Computed values

Within SevenNet-l3i5+D3(BJ) (machine-learned potential), SnZrSr2O6 (space group No. 14) is found to have a ΔE_f of -2.86 eV per atom.